DFT results

The etch step (*Ge)2(*GeH)Ge(OCH3) + HF(g) → (*Ge)2GeF(OCH3) + *GeH2 (HF breaking the Ge-Ge dimer bond) on Ge(100)-(2×1):H with one H per dimer atom (in-plane cell area of 1.28 nm²) was studied in transition-state theory on r2SCAN+rVV10 (remark: this method missed its lab check on barriers), where its log₁₀ of the barrier-crossing rate (s⁻¹ per free site) from the gas phase at 25 °C and 1 Torr equals -11.8, its log₁₀ of the barrier-crossing rate (s⁻¹ per free site) from the gas phase at 250 °C and 1 Torr equals -5.3, its log₁₀ of the barrier-crossing rate (s⁻¹ per free site) from the gas phase at 600 °C and 1 Torr equals -1.7, its log10(k/s⁻¹) for barrier crossing from the adsorbed state at 25 °C equals -11.6, its log10(k/s⁻¹) for barrier crossing from the adsorbed state at 250 °C equals -1.0 and its log10(k/s⁻¹) for barrier crossing from the adsorbed state at 600 °C equals 4.7. The reaction O-SiH2(NEt2)* + H2O2 → O-SiH2(OOH)* + HNEt2 (co-reactant's ligand exchange; following O-H* + SiH2(NEt2)2 → O-SiH2(NEt2)* + HNEt2; the grafted Si is bonded to one O of the surface) on α-cristobalite SiO2(101) with 4.9 single silanols per nm² (1.63 nm² cell) was studied in transition-state theory on RPBE//r2SCAN+rVV10 (remark: r2SCAN+rVV10 missed its lab check on barriers; other bonds change too), where its log10 of the barrier-crossing rate in s⁻¹ per vacant site from the gas phase at 100 °C and 1 Torr equals -5.6, its log10 of the barrier-crossing rate in s⁻¹ per vacant site from the gas phase at 200 °C and 1 Torr equals -4.1, its log10 of the barrier-crossing rate in s⁻¹ per vacant site from the gas phase at 300 °C and 1 Torr equals -3.1, its log10 of the barrier-crossing rate in s⁻¹ per vacant site from the gas phase at 400 °C and 1 Torr equals -2.4, its log10(k/s⁻¹) from the adsorbed state at 100 °C equals 2.6 and its log10(k/s⁻¹) from the adsorbed state at 200 °C equals 4.7.